Task: estimate the optB88-vdW//rev-vdW-DF2 result for the splitting of surface-bound H2O into surface-bound OH and H on the iridium (211) surface already carrying 1.6 cyclopentadienyl ligands per square nanometer (A = 1.82 nm²) (remark: the same calculation in rev-vdW-DF2 missed its lab check on clean surfaces' barriers; any barrier to entering the layer is left out).
Answer: apparent activation energy relative to the gas-phase reactant -0.05 eV

Q: What does r2SCAN+rVV10//rev-vdW-DF2 give for the reaction Mo((CH3)3CN)2Cl2* → Mo(CH3C(CH2)(CH3)N)((CH3)3CN)Cl2* + H* on Mo(110) precovered with 5.7 CH3 per nm² (A = 1.75 nm²) (remark: the same calculation in rev-vdW-DF2 missed its lab check on clean surfaces' barriers)?
A: The apparent activation energy relative to the gas-phase reactant is -1.98 eV and the transition-state energy relative to that on the clean surface, both referenced to the gas phase is 3.41 eV.

Q: What does r2SCAN+rVV10//rev-vdW-DF2 give for H2O* → OH* + H* on Ru(10-15) at a TMM precoverage of 2.2 nm⁻² (1.35 nm² cell, tmm: trimethylenemethane) (remark: the same calculation in rev-vdW-DF2 missed its lab check on clean surfaces' barriers; the layer has a lower arrangement that the search missed; counts from the reactant's rearranged layer; the search may have missed a lower arrangement of the layer; any barrier to entering the layer is left out)?
A: The apparent activation energy relative to the gas-phase reactant is -0.01 eV.

Q: What does optB88-vdW//rev-vdW-DF2 give for RhH(PF3)4* → RhH(PF3)3* + PF3* on CO/Rh(111) (CO precoverage = 5.7 nm⁻²) (A = 1.57 nm²) (remark: the same calculation in rev-vdW-DF2 missed its lab check on clean surfaces' barriers; any barrier to entering the layer is left out)?
A: The apparent activation energy relative to the gas-phase reactant is -1.30 eV.